Calculations on an In atom (bonded to 5 O; 2.82 Å from the defect) at interstitial H (charge -1; as a hydroxyl; nearest metals In at 2.5 Å, In at 2.5 Å, In at 2.6 Å, In at 2.8 Å and In at 2.8 Å) in a-In2O3 with HSE06 on r2SCAN geometries (remark: such values missed their lab check, which had only other elements; a learned potential made the glass; it may ionize in a larger cell; metals trap two of the electrons, and in HSE06 such forms are almost never as stable as charge +1; includes a lasting rearrangement of the glass) yield a ¹¹⁵In nuclear quadrupole coupling constant (C_Q) of 132 MHz.

Calculations on an In atom (bonded to 5 O; 2.71 Å from the defect) at interstitial H (charge -1; as H on metal; nearest metals Ga at 1.6 Å, In at 2.1 Å, In at 2.7 Å, Zn at 3.3 Å and In at 3.4 Å) in a-InGaZnO4 with LAK on r2SCAN geometries (remark: such values missed their lab check, which had only other elements; a learned potential made the glass; usually not the lowest form at this charge) yield a ¹¹⁵In nuclear quadrupole coupling constant (C_Q) of 398 MHz.

With LAK on r2SCAN geometries, we obtain for an In atom (bonded to 5 O; 2.82 Å from the defect) at an O vacancy (charge +2; the missing O was bonded to 3 In and 1 Zn; nearest metals In at 2.3 Å, In at 2.7 Å, Zn at 2.7 Å, In at 2.8 Å and In at 3.4 Å) in amorphous mixed oxide of indium, gallium and zinc in the atomic proportions 5:1:3 (remark: such values missed their lab check, which had only other elements; a learned potential made the glass; includes a lasting rearrangement of the glass) a ¹¹⁵In nuclear quadrupole coupling constant (C_Q) of -323 MHz.

Calculations on an In atom (bonded to 6 O and 1 H; to 6 O without the defect; 2.01 Å from the defect) at interstitial H (charge -1; as H on metal; nearest metals Ga at 1.9 Å, In at 2.0 Å, Zn at 2.5 Å, In at 3.0 Å and In at 3.1 Å) in amorphous In-Ga-Zn oxide (In:Ga:Zn = 2:1:1) with r2SCAN meta-GGA (remark: such values missed their lab check, which had only other elements; a learned potential made the glass; usually not the lowest form at this charge) yield a ¹¹⁵In nuclear quadrupole coupling constant (C_Q) of 126 MHz and an asymmetry parameter of the nuclear quadrupole interaction of 0.46.

With HSE06 on r2SCAN geometries, we obtain for an In atom (bonded to 6 O; to 5 O without the defect; 3.97 Å from the defect) at interstitial H (charge -1; as a hydroxyl; nearest metals Ga at 2.5 Å, In at 2.8 Å, Zn at 2.8 Å, Zn at 3.2 Å and Ga at 3.3 Å) in amorphous mixed oxide of indium, gallium and zinc in the atomic proportions 3:1:2 (remark: such values missed their lab check, which had only other elements; a learned potential made the glass; it may ionize in a larger cell; metals trap two of the electrons, and in HSE06 such forms are almost never as stable as charge +1; the sign means little, as η is near 1) a ¹¹⁵In nuclear quadrupole coupling constant (C_Q) of 302 MHz.

With LAK on r2SCAN geometries, we obtain for an In atom (bonded to 5 O; 3.75 Å from the defect) at an O vacancy holding one H (charge -1; as H on metal; the missing O was bonded to 3 In; nearest metals In at 1.4 Å, In at 2.1 Å, In at 2.3 Å, Zn at 2.9 Å and Zn at 3.3 Å) in amorphous mixed oxide of indium, gallium and zinc in the atomic proportions 4:2:3 (remark: such values missed their lab check, which had only other elements; a learned potential made the glass; it may ionize in a larger cell; metals trap two of the electrons, and in HSE06 such forms are almost never as stable as charge +1) a ¹¹⁵In nuclear quadrupole coupling constant (C_Q) of -212 MHz.

With HSE06 on r2SCAN geometries, we obtain for an In atom (bonded to 6 O; to 5 O without the defect; 2.13 Å from the defect) at an O vacancy (charge +2; the missing O was bonded to 2 In and 1 Zn; nearest metals In at 2.1 Å, Zn at 2.2 Å, In at 2.6 Å, In at 3.3 Å and In at 3.4 Å) in amorphous In-Ga-Zn oxide (In:Ga:Zn = 10:1:1) (remark: such values missed their lab check, which had only other elements; a learned potential made the glass) a ¹¹⁵In nuclear quadrupole coupling constant (C_Q) of -228 MHz.

Calculations on an In atom (bonded to 5 O; 3.16 Å from the defect) at interstitial H (charge -1; as a hydroxyl; nearest metals Ga at 2.3 Å, Zn at 2.5 Å, Ga at 2.6 Å, In at 2.8 Å and In at 2.8 Å) in amorphous mixed oxide of indium, gallium and zinc in the atomic proportions 3:2:1 with LAK on r2SCAN geometries (remark: such values missed their lab check, which had only other elements; a learned potential made the glass; metals trap two of the electrons, and in HSE06 such forms are almost never as stable as charge +1; includes a lasting rearrangement of the glass) yield a ¹¹⁵In nuclear quadrupole coupling constant (C_Q) of -102 MHz.

Calculations on an In atom (bonded to 6 O; 3.86 Å from the defect) at interstitial H (charge +1; as a hydroxyl; nearest metals Ga at 2.4 Å, Ga at 2.4 Å, In at 2.9 Å, In at 3.1 Å and Ga at 3.1 Å) in amorphous mixed oxide of indium, gallium and zinc in the atomic proportions 2:2:1 with HSE06 on r2SCAN geometries (remark: such values missed their lab check, which had only other elements; a learned potential made the glass) yield a ¹¹⁵In nuclear quadrupole coupling constant (C_Q) of 133 MHz.

Calculations on an In atom (bonded to 5 O at 2.06 to 2.34 Å) in amorphous indium gallium oxide with an atomic In:Ga ratio of 1:2 (quenched, defect-free, sample ID 1) with r2SCAN meta-GGA (remark: such values missed their lab check, which had only other elements; a learned potential made the glass) yield a ¹¹⁵In nuclear quadrupole coupling constant (C_Q) of -171 MHz and an asymmetry parameter of the nuclear quadrupole interaction of 0.43.

Calculations on an In atom (bonded to 6 O; 3.92 Å from the defect) at an O vacancy holding one H (charge -1; as H on metal; the missing O was bonded to 2 In and 2 Zn; nearest metals Ga at 1.6 Å, In at 1.6 Å, Zn at 2.1 Å, Ga at 3.2 Å and Zn at 3.4 Å) in amorphous mixed oxide of indium, gallium and zinc in the atomic proportions 3:1:1 with HSE06 on r2SCAN geometries (remark: such values missed their lab check, which had only other elements; a learned potential made the glass; it may ionize in a larger cell; metals trap two of the electrons, and in HSE06 such forms are almost never as stable as charge +1) yield a ¹¹⁵In nuclear quadrupole coupling constant (C_Q) of 164 MHz.

Calculations on an In atom (bonded to 6 O at 2.08 to 2.41 Å) in amorphous mixed oxide of indium, gallium and zinc in the atomic proportions 4:1:1 (quenched, defect-free, sample ID 3) with r2SCAN with semicore states (remark: such values missed their lab check, which had only other elements; a learned potential made the glass) yield a ¹¹⁵In nuclear quadrupole coupling constant (C_Q) of -131 MHz.

Calculations on an In atom (bonded to 4 O and 1 H; to 6 O without the defect; 2.00 Å from the defect) at an O vacancy holding one H (charge -1; as H on metal; the missing O was bonded to 4 In; nearest metals In at 1.7 Å, In at 2.2 Å, In at 2.3 Å, In at 2.6 Å and In at 3.7 Å) in amorphous mixed oxide of indium, gallium and zinc in the atomic proportions 5:1:6 with HSE06 on r2SCAN geometries (remark: such values missed their lab check, which had only other elements; a learned potential made the glass; it may ionize in a larger cell; metals trap two of the electrons, and in HSE06 such forms are almost never as stable as charge +1) yield a ¹¹⁵In nuclear quadrupole coupling constant (C_Q) of -306 MHz.

With r2SCAN with semicore states, we obtain for an In atom (bonded to 6 O at 2.06 to 2.55 Å) in amorphous indium gallium oxide with an atomic In:Ga ratio of 3:1 (quenched, defect-free, sample ID 3) (remark: such values missed their lab check, which had only other elements; a learned potential made the glass) a ¹¹⁵In nuclear quadrupole coupling constant (C_Q) of -345 MHz.

With r2SCAN meta-GGA, we obtain for an In atom (bonded to 5 O; 3.28 Å from the defect) at interstitial H (charge +1; as a hydroxyl; nearest metals Ga at 2.4 Å, Ga at 2.6 Å, In at 2.8 Å, Zn at 3.1 Å and In at 3.3 Å) in amorphous In-Ga-Zn oxide (In:Ga:Zn = 1:1:2) (remark: such values missed their lab check, which had only other elements; a learned potential made the glass) a ¹¹⁵In nuclear quadrupole coupling constant (C_Q) of -126 MHz and an asymmetry parameter of the nuclear quadrupole interaction of 0.84.

With LAK on r2SCAN geometries, we obtain for an In atom (bonded to 7 O; to 6 O without the defect; 3.46 Å from the defect) at an O vacancy holding two H (charge 0; as two H on metals; the missing O was bonded to 4 In; nearest metals In at 2.1 Å, In at 2.2 Å, In at 2.6 Å, In at 2.6 Å and In at 3.5 Å) in amorphous indium gallium oxide with an atomic In:Ga ratio of 2:1 (remark: such values missed their lab check, which had only other elements; a learned potential made the glass) a ¹¹⁵In nuclear quadrupole coupling constant (C_Q) of -140 MHz.